## C14H10N2Se (C2/c)
hybrid DFT (HSE06) results
computed E$_{gap}$: 3.56 eV

## orthorhombic O16 Pr1 V4 Y3 (C222, no. 21)
DFT (r2SCAN) results
remark: 4f levels left out
computed E$_{gap}$: 3.34 eV